Calculated properties

LiZrNi2H5 [P4/mmm] by PBEsol → volume per atom 7 Å^3/atom
CrAsS [P21/c, monoclinic] by r2SCAN → ρ 4.91 g/cm³, energy of cohesion 3.70 eV/atom
Mn2Be17 [R-3m, rhombohedral] by PBE → ΔE_f -0.1 eV/atom
BiGaO3 [Cm] by optB86b-vdW → volume per atom 13 Å^3/atom
KBH4S4 [Cc, monoclinic] by r2SCAN → magnetic moment 0.0 Bohr magnetons per atom
CoNiBe2 [P4/mmm, tetragonal] by r2SCAN → ΔE_f -0.3 eV/atom
La2CdO2Se2 [P42/nmc, tetragonal] by r2SCAN+rVV10 → magnetic moment 0.0 Bohr magnetons per atom
NaGe2N3 [Cmc21, orthorhombic] by DD-r2SCANH with spin-orbit coupling → E_g^dir − E_g (DD-r2SCANH) 0.14 eV